TiCu (11-20) surface (P-6m2), 8.1 Å thin film by PBEsol => density of states N(E) averaged over approximately E_F ± 0.2 eV 1.216 states/eV per atom